Simulation summary

r2SCAN meta-GGA run on Cu6Zn6Sn (space group Immm) finished: average Bader volume per Cu atom = 12.8 Å^3, average Bader volume per Zn atom = 13.5 Å^3, average Bader volume per Sn atom = 21.7 Å^3
r2SCAN meta-GGA run on Ni5ZnAl4 (space group P4/mmm) (remark: metallic, and in good metals electrons carry most of the heat) finished: Pugh's ductility index (B/G) = 2.37, longitudinal speed of sound = 6.43 km s⁻¹, transverse wave speed cT = 3.34 km s⁻¹, Debye sound velocity vD = 3.74 km s⁻¹, Debye temperature θD = 490 K, amorphous limit of the lattice thermal conductivity = 1.4 W/m·K
r2SCAN meta-GGA run on Cs2Ca(CO3)2 (space group R-3m) finished: 5p orbital population per Cs atom (occupied states) = 5.9, occupied Cs 5p band center relative to the valence band maximum = -6.95 eV, 2p orbital population per C atom (occupied states) = 1.4, occupied C 2p band center relative to the valence band maximum = -5.82 eV, 2p orbital population per O atom (occupied states) = 4.9, occupied O 2p band center relative to the valence band maximum = -3.02 eV
r2SCAN meta-GGA run on Ba5PtN (space group C2/c) finished: atomic volume = 50.8 A^3/atom
r2SCAN meta-GGA run on Eu5Si3H (space group I422) finished: shortest Eu–H bond length = 2.41 Å, smallest silicon–silicon separation d_min = 2.42 Å, shortest Eu–Si bond length = 3.14 Å
r2SCAN meta-GGA run on Nb2W3 (space group I4/mmm) finished: ε2 at 3 eV excluding the intraband (Drude) term = 21, ε2 at 5 eV excluding the intraband (Drude) term = 27
r²SCAN+rVV10 run on C9H12LiNO3 (space group P-1) finished: elastic constant C11 = 41.6 GPa, elastic constant C12 = 6.8 GPa, elastic constant C13 = 7.7 GPa, elastic constant C22 = 21.1 GPa, elastic constant C23 = 3.5 GPa, elastic constant C33 = 30.2 GPa
r²SCAN+rVV10 run on AgAu2GeTe4 (space group I-42m) finished: 4d orbital population per Ag atom (occupied states) = 9.8, band center ε_4d − EF of occupied Ag states = -4.30 eV, 5d orbital population per Au atom (occupied states) = 9.7, band center ε_5d − EF of occupied Au states = -4.16 eV, 4s orbital population per Ge atom (occupied states) = 1.5, band center ε_4s − EF of occupied Ge states = -9.37 eV